Calculated properties

1. polar Pca2₁ phase of Hf$_{0.5}$Zr$_{0.5}$O$_2$ with 6.25 cat.% Y and compensating vacancies on 1.56% of O sites, coherently strained (111) film, -1% biaxial, disorder represented by one Hf$_{15}$Zr$_{15}$Y$_2$O$_{63}$ quasirandom cell, single ferroelectric domain, 1-axis long, 3-axis parallel to the fluorite-referenced polarization: r²SCAN (remark: not checked against measurements) elastic modulus C11 380 GPa, elastic modulus C22 394 GPa, elastic modulus C33 392 GPa, elastic modulus C23 134 GPa, elastic modulus C13 122 GPa, elastic modulus C12 155 GPa
2. low-cristobalite SiO$_2$(101) (single-silanol coverage: 4.9 nm⁻²), gain peak (mostly the O-H stretch of hydrogen-bonded OH bonded to Si) in the infrared difference spectrum (after less before, reacting groups only, field normal to the surface, 20 cm-1 line width) of the step Hf-O-H* + SiH3(NiPr2) → Hf-O-SiH3* + HNiPr2 (earlier: HfCl4 binds at O-H and loses Cl as HCl, then H2O replaces the grafted group's Cl with OH, releasing HCl (three times)), supercell cross-section 1.6 nm²: r²SCAN+rVV10 (remark: such values missed their lab check in r2SCAN+rVV10; the product may have lower forms) harmonic frequency 3403 cm-1
3. the gas-phase dissociative ionization e⁻ + In(CF3) → In + CF3⁺ + 2 e⁻: r²SCAN-D4//ωB97X-D3(BJ) (remark: not checked against measurements) thermochemical onset at 0 K 11.37 eV
4. a-Al$_2$O$_3$ on a-In$_3$GaZn$_2$O$_8$, In atom (bonded to 5 O at 2.06 to 2.33 Å; 2.2 Å from the defect's centre; 1.1 Å into the amorphous In3GaZn2O8 from the interface) at an O vacancy with added 2 H (charge +4; 0.3 Å into the amorphous In3GaZn2O8 from the interface) in a stack: PBEsol ΔSCF on HSE06 geometries (remark: atoms' shifts narrowly missed their lab check; one small model of the interface; includes a wider rearrangement of the stack; the passivant doesn't stay bonded at the defect; a lower structure may be missing) ΔBE(In 3d) vs. the interior mean of defect-free amorphous In$_3$GaZn$_2$O$_8$ 0.68 eV, indium 3d chemical shift excluding final-state screening, referred to the average photoemission line inside the amorphous In$_3$GaZn$_2$O$_8$ film without the defect 0.61 eV, In 3d final-state shift, referenced to the mean peak position in the interior of the pristine amorphous In$_3$GaZn$_2$O$_8$ 0.07 eV
5. NiSi$_2$(210) surface (Fm$\bar{3}$m, cubic), outer planes as cut: Si2/Ni/Si2/Ni at depths of 0.0/0.6/1.2/1.8 Å: rev-vdW-DF2 (remark: not checked against measurements) vacuum work function 4.92 eV; vs experimental value: NiSi2 (Fm-3m): work function 5.03 eV
6. ZnGaInO$_4$ (P2/m, monoclinic), F-Si pair (F$_\text{i}$–Si$_\text{Ga}$), Ga and Zn ordered in rows, charge +1, spin 1/2, about C1 symmetry, nucleus: In with 6 O at 2.15 to 2.25 Å, 4.93 Å from the atom with the most spin: HSE (remark: a lower, rearranged state exists; the isotropic part lacks core polarization) ¹¹⁵In isotropic hyperfine constant -10.1 MHz, ¹¹⁵In anisotropic HF coupling A$_{aniso}$ (A∥ = A$_{iso}$ + 2A_aniso) -0.21 MHz
7. polar Pca2₁ phase of HfO$_2$ with 6.25 cat.% Al and compensating vacancies on 1.56% of O sites, ε = -2% (biaxial), (001) film, Hf$_{30}$Al$_2$O$_{63}$ SQS supercell, uniform P reversal, oxygen moving across the cation planes via a Pbcm structure: r²SCAN+rVV10 anion switching displacement relative to the cations (mean) 0.724 Å, path-averaged effective charge of an anion -1.98 e
8. In in place of one Si atom in the top plane of the Si-terminated PtSi(011) surface, axes b < a < c: rev-vdW-DF2 (remark: this method missed its lab check on pure metals) ΔE for host + InH$_3$(g) → host with In in place of one Si + 3/2 H$_2$(g) + Si(s) -2.43 eV, ΔE$_{seg}$ (this site minus the equivalent site at 5.1 Å depth) -0.98 eV